DFT results

| Formula | Space group | Case | Method | Remark | Result |
|---|---|---|---|---|---|
| Mg6ZnIn2 | P-62m | (10-10) surface, 7.0 Å film | hybrid DFT (HSE06) | - | calculated band gap Eg 0.00 eV |
| orthorhombic BaMnF4 | Cmc21 | (010) surface plane, t_film = 22.6 Å | LDA+U | not the ground state; doubtful: it includes the strain energy of another functional's geometry | γ_surf 0.49 J/m² |